Computed values

Task: estimate the r²SCAN result for Lu2RuB6 in Pbam.
Answer: mean Bader atomic volume of lutetium 11.9 Å3, mean Bader atomic volume of ruthenium 14.3 Å3 and mean Bader atomic volume of boron 8.9 Å3

Task: estimate the r2SCAN+rVV10 result for triclinic AgCl6CsPb2 in P1.
Answer: mean Bader atomic volume of cesium 39.1 Å3, mean Bader atomic volume of silver 23.0 Å3, mean Bader atomic volume of lead 24.6 Å3 and mean Bader atomic volume of chlorine 32.6 Å3

Task: estimate the r²SCAN result for hexagonal Al3GeIrSiY3 in P-6.
Answer: mean Bader atomic volume of yttrium 15.5 Å3, mean Bader atomic volume of iridium 37.8 Å3, mean Bader atomic volume of aluminum 10.3 Å3, mean Bader atomic volume of germanium 30.3 Å3 and mean Bader atomic volume of silicon 30.4 Å3

Task: estimate the r²SCAN result for tetragonal Ag6MnSe4 in I-42m.
Answer: mean Bader atomic volume of silver 19.3 Å3, mean Bader atomic volume of manganese 13.3 Å3 and mean Bader atomic volume of selenium 25.9 Å3

Q: What does r2SCAN+rVV10 give for monoclinic Se5SnY6 in C2/m?
A: The mean Bader atomic volume of yttrium is 16.3 Å3, the mean Bader atomic volume of tin is 39.0 Å3 and the mean Bader atomic volume of selenium is 32.0 Å3.

Q: What does r2SCAN+rVV10 give for orthorhombic SeSnTe in Pnma?
A: The mean Bader atomic volume of tin is 22.1 Å3, the mean Bader atomic volume of tellurium is 40.3 Å3 and the mean Bader atomic volume of selenium is 33.2 Å3.

Task: estimate the r²SCAN result for ZrTiCo2Sb2 in Pm.
Answer: mean Bader atomic volume of zirconium 14.3 Å3, mean Bader atomic volume of titanium 11.1 Å3, mean Bader atomic volume of cobalt 15.6 Å3 and mean Bader atomic volume of antimony 24.8 Å3

Q: What does r²SCAN give for orthorhombic Ag9Ga2La3 in Immm?
A: The mean Bader atomic volume of lanthanum is 23.3 Å3, the mean Bader atomic volume of silver is 21.9 Å3 and the mean Bader atomic volume of gallium is 18.8 Å3.

Task: estimate the r²SCAN result for orthorhombic AuPd2V in Cmcm.
Answer: mean Bader atomic volume of vanadium 10.2 Å3, mean Bader atomic volume of palladium 16.2 Å3 and mean Bader atomic volume of gold 18.6 Å3

Q: What does r²SCAN give for AuGeP2 in I-42d?
A: The mean Bader atomic volume of gold is 24.0 Å3, the mean Bader atomic volume of germanium is 17.1 Å3 and the mean Bader atomic volume of phosphorus is 20.9 Å3.

Q: What does r²SCAN give for MnMoN2 in P63/mmc?
A: The mean Bader atomic volume of manganese is 8.7 Å3, the mean Bader atomic volume of molybdenum is 10.7 Å3 and the mean Bader atomic volume of nitrogen is 10.2 Å3.

Task: estimate the r²SCAN result for Rb2Pb3O6 in C2/m.
Answer: mean Bader atomic volume of rubidium 25.5 Å3, mean Bader atomic volume of lead 17.1 Å3 and mean Bader atomic volume of oxygen 16.3 Å3

Task: estimate the r²SCAN result for monoclinic Al2MgS6Te in C2/c.
Answer: mean Bader atomic volume of magnesium 5.8 Å3, mean Bader atomic volume of aluminum 5.3 Å3, mean Bader atomic volume of tellurium 21.2 Å3 and mean Bader atomic volume of sulfur 29.8 Å3

Task: estimate the r2SCAN+U result for monoclinic ordered CeBr2.5Cl0.5 in Pm.
Answer: mean Bader atomic volume of cerium 20.0 Å3, mean Bader atomic volume of bromine 33.2 Å3 and mean Bader atomic volume of chlorine 28.0 Å3

Task: estimate the r2SCAN+rVV10 result for 1T-ZrSe2 in P-3m1.
Answer: mean Bader atomic volume of zirconium 13.3 Å3 and mean Bader atomic volume of selenium 31.8 Å3

Task: estimate the r²SCAN result for orthorhombic BaMg2Sr2 in Cmcm.
Answer: mean Bader atomic volume of barium 38.7 Å3, mean Bader atomic volume of strontium 36.0 Å3 and mean Bader atomic volume of magnesium 51.8 Å3

Task: estimate the r2SCAN+rVV10 result for monoclinic CoNiTe4 in P2/m.
Answer: mean Bader atomic volume of nickel 12.6 Å3, mean Bader atomic volume of cobalt 12.1 Å3 and mean Bader atomic volume of tellurium 27.8 Å3

Q: What does r²SCAN give for monoclinic AuNSc3 in C2/c?
A: The mean Bader atomic volume of scandium is 11.0 Å3, the mean Bader atomic volume of gold is 36.7 Å3 and the mean Bader atomic volume of nitrogen is 14.4 Å3.

Task: estimate the r²SCAN result for monoclinic C3Sc2Si3V4 in C2/c.
Answer: mean Bader atomic volume of scandium 10.2 Å3, mean Bader atomic volume of vanadium 9.1 Å3, mean Bader atomic volume of silicon 18.8 Å3 and mean Bader atomic volume of carbon 11.6 Å3

Task: estimate the r²SCAN result for orthorhombic CrVZr in Imma.
Answer: mean Bader atomic volume of zirconium 16.0 Å3, mean Bader atomic volume of vanadium 15.8 Å3 and mean Bader atomic volume of chromium 17.7 Å3

Q: What does r²SCAN give for cubic MnMoNbW in F-43m?
A: The mean Bader atomic volume of niobium is 13.5 Å3, the mean Bader atomic volume of tungsten is 17.4 Å3, the mean Bader atomic volume of molybdenum is 16.0 Å3 and the mean Bader atomic volume of manganese is 12.9 Å3.

Q: What does r²SCAN give for rhombohedral Hf5N4 in R-3m?
A: The mean Bader atomic volume of hafnium is 13.5 Å3 and the mean Bader atomic volume of nitrogen is 12.0 Å3.

Q: What does r2SCAN+U give for monoclinic CoO6RaTe in C2?
A: The mean Bader atomic volume of radium is 29.8 Å3, the mean Bader atomic volume of cobalt is 6.8 Å3, the mean Bader atomic volume of tellurium is 8.8 Å3 and the mean Bader atomic volume of oxygen is 14.7 Å3.

Task: estimate the r2SCAN+rVV10 result for C4H6BF4LiO2 in P212121.
Answer: mean Bader atomic volume of lithium 3.0 Å3, mean Bader atomic volume of hydrogen 6.4 Å3, mean Bader atomic volume of boron 1.0 Å3, mean Bader atomic volume of carbon 7.6 Å3, mean Bader atomic volume of oxygen 16.0 Å3 and mean Bader atomic volume of fluorine 16.2 Å3